Calculated properties

We ran WC on TiIrCo4 (F-43m) (+2.4% uniaxial strain along [001]) and found that its net magnetic moment μ is 0.97 Bohr magnetons per atom.
We ran PET-OMat-S (machine-learned potential) on Lu4FeZn3 (#123) (same cell size and shape as Sc4FeZn3) and found that its compression modulus is 112 GPa.
We ran HISS on Ti4GaC2O (#187) and found that its volume per atom is 11.5 Å3/atom.
We ran DFT-r2SCAN on La2AgP2O (#12) and found that its orientationally averaged effective hole mass (harmonic average) is 0.489 m₀.
When ordered Sn0.6Si0.4 (#160) is calculated with GFN1-xTB (tight binding), the volume per atom is 28.7 Å3/atom.
When ordered CuZn0.5Cd0.5GaS3 (#1) is calculated with DFT-r2SCAN, the volume per atom is 19.8 Å3/atom.
We ran r2SCAN+rVV10 on CsZnBi (P4/nmm) and found that its density of states N(E) averaged over approximately EF ± 0.2 eV is 0.132 states/eV per atom.
We ran PBEsol+D3(BJ) on Be2SSe (I-42d) (-3% biaxial strain in the (100) plane) and found that its orientationally averaged effective hole mass (harmonic average) is 0.398 m₀, its strain energy is 14.74 meV per atom and its ⟨σ∥⟩ (tension positive) is -5.396 GPa.
We ran DFT-r2SCAN on Ti2Cu3 (#129) (strained +3.38% in shear between [100] and [001]) and found that its net magnetic moment μ is 0.08 Bohr magnetons per atom.
We ran DFT-HSE06 on V2RhNi (#123) and found that its volume per atom is 12.5 Å3/atom.
When LaNd2SnO (P4/mmm) (+1% biaxial strain in the (001) plane) is calculated with DFT-HSE06, the calculated Eg is 0.00 eV.
We ran DFT-PBEsol on Pd8SbP2 (C2/m) (+1.5% biaxial strain in the (100) plane) and found that its density of states N(E) averaged over approximately EF ± 0.4 eV is 0.400 states/eV per atom, its strain energy is 5.527 meV per atom and its ⟨σ∥⟩ (tension positive) is 3.779 GPa.
When Zr3NbSi2 (#63) is calculated with PET-OMAD-S (machine-learned potential), the Voigt–Reuss–Hill shear modulus is 74.89 GPa, the E_VRH is 186.7 GPa, the Poisson's ratio from the Hill-averaged bulk and shear moduli is 0.246, the longitudinal sound velocity vl (polycrystalline) is 5.857 km s⁻¹, the polycrystalline transverse sound velocity is 3.397 km s⁻¹ and the ΘD (elastic) is 428.1 K.
We ran DFT-PBEsol on ordered Hg0.2Mg0.8Se0.4Te0.6 (#160) (+1.6% uniaxial deformation along [11-20]) and found that its calculated Eg is 0.70 eV.
We ran DFT-HSE06 on Ba2SiO4 (P21/m) (-3.6% biaxial strain in the (100) plane, other dimensions held) (remark: doubtful: two programs disagree under PBEsol) and found that its strain energy is 20.39 meV per atom.
When AlB2-type vanadium diboride (#191) is calculated with WC, the density of states N(E) averaged over approximately EF ± 0.2 eV is 0.405 states/eV per atom and the avg. Fermi velocity vF is 4.902 10⁵ m/s.